DFT results

bilayer of H-MoSeTe (Se-Mo-Te from the bottom) with its upper layer shifted 1/6 of the cell's long diagonal from AbA AcA stacking, sites lettered from the bottom, anions in capitals, AbA BaB is at 1/3 by r²SCAN+rVV10 (remark: not checked against measurements) => total energy minus that of the AbA BaB stacking sequence 52.78 meV per unit cell, interlayer distance between facing atomic planes 3.746 Å, electrostatic potential difference (vacuum above minus vacuum below) 1448.4 mV